First-principles data

| crystal | symmetry | case | method | remark | result | observed |
|---|---|---|---|---|---|---|
| PbSe | Cmcm | sheet, 1 layer | optB88-vdW | - | cleavage energy 0.5 J/m² | - |
| O'3-NaNiO2 | No. 12 | (1 0 0) surface, 5.0 Å thick film | SevenNet-l3i5 (machine-learned potential) | - | surface energy 1.1 J/m² | - |
| orthorhombic NbPt2Al3 | No. 26 | - | MACE-MPA-0 (machine-learned potential) | doubtful: it relaxed to a cell whose proportions differ from the given one's by over 8% | lowest zone-centre optic mode frequency (negative when imaginary) 52.94 cm-1 | - |
| Hf2SSeTe2 | Cm | P substituting for S (site 2 of 2), 1 in 4 | PBE+D3(BJ) | - | density of states within about 0.4 eV of the Fermi energy 0.226 states/eV per atom | - |
| orthorhombic TaNb2C3 | No. 71 | (0 1 0) surface, 4.4 Å thick film | rev-vdW-DF2 | - | density of states within about 0.2 eV of the Fermi energy 0.401 states/eV per atom | - |
| PuNi3-type ThFe3 | - | point defect Hf_Th (16-fold site), with 16.7% hafnium | PBEsol | - | density of states within about 0.4 eV of the Fermi energy 1.200 states/eV per atom; near-E_F spin polarization -35.66 %; net spin magnetisation per cell 32.32 μB; maximum atom-resolved spin moment 2.212 μB | - |
| BeAlB | F-43m | (110) surface, 3.5 Å film | PBEsol | doubtful | work function 4.1 eV | - |
| rhombohedral In3Ga2P2As3 | No. 160 | - | PET-OMat-S (machine-learned potential) | - | lowest zone-centre optic mode frequency (negative when imaginary) 33.92 cm-1 | - |
| hexagonal ZrCo6Si5Ge | No. 183 | - | WC | - | V/N 12 Å3/atom | - |
| trigonal MgCdTe2 | No. 156 | (11-20) surface, 7.0 Å thick film | LDA | - | conduction band minimum below the vacuum level 3.6 eV | - |
| monoclinic CdPbO2 | No. 11 | (0 1 0) surface, 6.0 Å thick film | PBEsol | - | ionization potential (IP) 5.0 eV | - |
| tetragonal Ba3AlNbO7 | No. 107 | neutral point defect V_O (site 5 of 5), 24-atom supercell, elemental reference states | PBEsol | - | ΔE_f 5.4 eV | - |
| α-AlF3 | R-3c | neutral F vacancy, 32-atom cell | HSE06@PBE | - | calculated largest energy gap near the Fermi level 6.264 eV; calculated energy of the lowest unoccupied state relative to the highest occupied state 2.608 eV; net spin magnetisation per cell 1 μB; maximum atom-resolved spin moment 0.099 μB | undoped AlF3 (R-3c): band gap = 11.0 eV (approximate value) |
| GaAlAsP | I212121 | - | PET-MAD-S 1.6 (machine-learned potential) | - | ΔH_f -0.6 eV per atom | - |
| 1T-SnSe2 | - | - | LDA | - | calculated lowest direct bandgap 0.605 eV | smallest direct gap = 1.62 eV (CdI2 type, single crystal, 300 K, forbidden direct transitions, optical absorption edge) |
| tetragonal Li2PbTa2O7 | No. 139 | point defect Cd_Li, sublattice concentration 1/4 | PBEsol | - | substitutional energy 3.7 eV | - |